compound & symmetry & system & theory & remark & lowest ω_opt(Γ) (< 0 if imaginary) [cm-1] \\
\hline
monoclinic ordered In0.5Ga0.5BiS & Cm, No. 8 & under +3.38% shear between [001] and [010] & SevenNet-0+D3(BJ) (machine-learned potential) & - & 23.63 \\
Na2NiZnO4 & P2/m & -2.4% uniaxial strain along [100] & DFT-r2SCAN & - & 157.3 \\
CuHg2BS4 & I-4 & -0.75% uniaxial strain along [100] & PET-OMat-S (machine-learned potential) & - & 36.64 \\
trigonal HfSnS4 & P3m1, No. 156 & +1.5% uniaxial strain parallel to [1-100] & PET-OMat-S+D3(BJ) (machine-learned potential) & - & 17.33 \\
tetragonal ZrCuSi2 & P4/nmm, No. 129 & same cell size and shape as ZrCuGe2 & DFT-r2SCAN & - & 127.6 \\
hexagonal ZrRu3Si2 & P6/mmm, No. 191 & - & HISS & - & 40.02 \\
RuZn2Ge & P63/mmc & - & SevenNet-l3i5 (machine-learned potential) & doubtful: it relaxed to a cell whose proportions differ from the given one's by over 8% & 56.97 \\
Ra2SeF2 & I4/mmm & - & PBEsol+D4+SOC & - & 57.56 \\